Calculated properties

[rev-vdW-DF2//r²SCAN+rVV10] otherwise H-covered Si(001)-2×1 with rebonded SB steps, reaction P(SiH3)3(g) → P(SiH3)2* + SiH3* (dissociative adsorption) at two neighbouring rebonded atoms at a step's foot (bare Si and bare Si), 4.73 nm² cell (remark: r2SCAN+rVV10 missed its lab check on barriers): surface reaction barrier from the adsorbed reactant, E_act = 0.11 eV, apparent barrier referenced to separated reactants = -1.58 eV, reverse activation barrier Ea(rev) = 1.35 eV
[ωB97M-V//r²SCAN+rVV10 with a CCSD(T) cluster correction] a-SiO2 with 4.1 OH/nm², etch step (*O)3Si(OH) + HCl(g) → (*O)3SiCl + H2O(g) (HCl replacing OH), reactant-state bonds at one Si centre: r(Si–O) = 1.60/1.63/1.64/1.64 Å, cell area = 1.45 nm² (remark: r2SCAN+rVV10 missed its lab check on barriers; one patch of a glass that a learned potential made; one site of one small amorphous model; the surface is metastable, as it has a lower form): forward activation barrier starting from the adsorbed reactant = 1.28 eV, energy of the TS referenced to the separated reactants = 0.95 eV, reverse reaction barrier with the products still adsorbed = 0.84 eV
[optB88-vdW//r²SCAN+rVV10] TiN(111) with a full monolayer of O at the next-layer N lattice sites and 1/3 ML H bonded to O, reaction O-H* + WF6 → O-WF5* + HF, surface cell area 0.93 nm² (remark: r2SCAN+rVV10 missed its lab check on barriers; crowded by its periodic images; the adsorbed molecule is an ion): ETS − EIS, with the adsorbed state as initial state (IS) = 0.75 eV
[HSE06-D3(BJ)//r²SCAN+rVV10] Cu2O(100) slab with 5.6 bridge-bonded OH per nm² (native Cu oxide model), reaction Ru(dmpd)2 → C14H21Ru* + H* (by C-H scission; Ru(dmpd)2 = bis(2,4-dimethylpentadienyl)ruthenium), surface cell area 1.43 nm² (remark: r2SCAN+rVV10 missed its lab check on barriers): ETS − EIS, with the adsorbed state as initial state (IS) = 1.57 eV, transition-state energy referenced to the reactants at infinite separation = 0.45 eV
[r²SCAN+rVV10] amorphous HfO2 with 6.7 OH per nm², reaction C2H5S* → C2H4 + S* + H* at a full inhibitor layer of ethanethiol (bound by EtSH + OH* → C2H5S* + H2O; 3.3 per nm²), 1.19 nm² cell (remark: this method missed its lab check on layers' densities and losses; one patch of a glass that a learned potential made; the reference surface relaxed to a lower form): activation barrier = 2.08 eV, reaction energy to the adsorbed products = 1.33 eV, reaction energy including product desorption = 1.74 eV, desorption energy of the gaseous by-product = 0.41 eV
[HSE06-D3(BJ)//r²SCAN+rVV10] β-Si3N4(0001) with 6.0 OH and 6.0 NH per nm², carrying the product of Mo(CO)6 → Mo(CO)5* + CO, reaction Mo(CO)5* + H2 → Mo(CO)5(H2) (which leaves the surface), surface cell area 1.50 nm² (remark: not checked against measurements; the saddle may be that of another motion; the slab has a lower form): ETS − EIS, with the adsorbed state as initial state (IS) = 0.65 eV, transition-state energy referenced to the reactants at infinite separation = 0.55 eV
[RPBE//r²SCAN+rVV10] bare (111) face of copper, reaction SiMe3(NHSiMe3) → SiMe3* + NHSiMe3* (SiMe3(NHSiMe3) = hexamethyldisilazane), surface cell area 0.88 nm² (remark: r2SCAN+rVV10 missed its lab check on barriers; crowded by its periodic images): ETS − EIS, with the adsorbed state as initial state (IS) = 2.58 eV, transition-state energy referenced to the reactants at infinite separation = 3.15 eV
[HSE06-D3(BJ)//r²SCAN+rVV10] hydroxylated α-Al2O3(0001) surface (15.3 bridging OH nm⁻²), reaction (O)2AlCl* + H2O → (O)2Al(OH)* + HCl (co-reactant's ligand exchange; following O-H* + AlCl3 → O-AlCl2* + HCl and then O-H* + O-AlCl2* → (O)2AlCl* + HCl; the grafted Al is bonded to two O and one OH of the surface), 1.37 nm² supercell (remark: r2SCAN+rVV10 missed its lab check on barriers; the saddle may be that of another motion): surface reaction barrier from the adsorbed reactant, E_act = 0.62 eV, apparent barrier referenced to separated reactants = -0.03 eV, reverse barrier from an intermediate = 0.28 eV, Ea,overall incl. desorption (largest energy increase from any state to a later one) = 1.29 eV
[RPBE//r²SCAN+rVV10] monoclinic ZrO2(-111) ALD starting surface with 4.5 bridging hydroxyls (OH) per nm², reaction O-H* + Zr(NMe2)4 → O-Zr(NMe2)3* + HNMe2 (first ligand exchange), 1.33 nm² supercell (remark: r2SCAN+rVV10 missed its lab check on barriers; a higher saddle may lie on the way; a lower path may exist): surface reaction barrier from the adsorbed reactant, E_act = 0.40 eV, apparent barrier referenced to separated reactants = 1.14 eV, reverse activation barrier measured from the adsorbed final state = 0.74 eV, Ea,overall incl. desorption (largest energy increase from any state to a later one) = 1.14 eV
[HSE06-D3(BJ)//r²SCAN+rVV10] clean InN(10-10), reaction Si (adatom) + In (top layer) → Si (top layer) + In (adatom) (an adatom's exchange into the top layer), 1.61 nm² cell (remark: not checked against measurements; a carrier lies partly on the slab's underside; its electronic state is in doubt): activation barrier from an intermediate = 1.00 eV, reverse activation barrier Ea(rev) = 3.18 eV
[rev-vdW-DF2//r²SCAN+rVV10] clean Si(001) 2×1, reaction SnH4(g) → SnH3* + H* (dissociative adsorption; SnH3 goes to the Ge atom and H to the Si atom) at the two atoms of one dimer (bare Si and bare Ge), 2.36 nm² supercell (remark: r2SCAN+rVV10 missed its lab check on barriers; a barrierless path may exist): surface reaction barrier from the adsorbed reactant, E_act = 0.09 eV, apparent barrier referenced to separated reactants = -0.53 eV, reverse activation barrier Ea(rev) = 1.49 eV
[rev-vdW-DF2//r²SCAN+rVV10] bare NiSi(010) slab cut from the Pnma cell with b as its shortest edge, reaction BuSH → SBu* + H* (by S-H scission; BuSH = butanethiol), surface cell area 1.13 nm² (remark: r2SCAN+rVV10 missed its lab check on barriers; the slab has a lower form): ETS − EIS, with the adsorbed state as initial state (IS) = 0.04 eV, transition-state energy referenced to the reactants at infinite separation = -1.13 eV
[HSE06-D3(BJ)//r²SCAN+rVV10] otherwise H-covered GaN(0001)-2×2 with N adatoms, reaction NH2* + H* → NH3(g) (recombinative desorption) at an adatom and the nearest rest atom (N-H and Ga-NH2), 1.05 nm² cell (remark: r2SCAN+rVV10 missed its lab check on barriers): activation energy = 1.92 eV, reverse activation barrier measured from the adsorbed final state = 0.24 eV, Ea,overall incl. desorption (largest energy increase from any state to a later one) = 3.23 eV
[HSE06-D3(BJ)//r²SCAN+rVV10] hydroxylated wurtzite ZnO(0001), OH_br density = 5.6 nm⁻² (br = bridging), reaction O-H* + SnBr4 → O-SnBr3* + HBr (first ligand exchange), 1.08 nm² supercell (remark: r2SCAN+rVV10 missed its lab check on barriers; a higher saddle may lie on the way; the polar slab has an unscreened field; the saddle covers only a later part of the step; the saddle may be that of another motion): surface reaction barrier from the adsorbed reactant, E_act = 2.41 eV, apparent barrier referenced to separated reactants = -0.77 eV, reverse activation barrier measured from the adsorbed final state = 0.03 eV, Ea,overall incl. desorption (largest energy increase from any state to a later one) = 2.87 eV
[RPBE//r²SCAN+rVV10] bare C54-TiSi2(001), etch step HF(g) → F (on 1 Ti) + H (on 1 Si) (HF breaking its H-F bond), 1.57 nm² supercell (remark: not checked against measurements; a barrierless path may exist; the surface is metastable, as it has a lower form): forward activation barrier starting from the adsorbed reactant = 0.05 eV, energy of the TS referenced to the separated reactants = -0.27 eV, barrier height for the reverse reaction = 1.43 eV
[rev-vdW-DF2//r²SCAN+rVV10] H-terminated Si(001)-(2×1) with one subsurface C atom directly below the reaction site, reaction H* + H* → H2(g) (recombinative desorption) at the two atoms of one dimer (Si-H and Si-H), 2.36 nm² supercell (remark: r2SCAN+rVV10 missed its lab check on barriers): activation energy = 2.49 eV, reverse activation barrier measured from the adsorbed final state = 0.56 eV